compound	theory	computed band gap [eV]
phenacite-type Ge3N4	optB88-vdW	1.9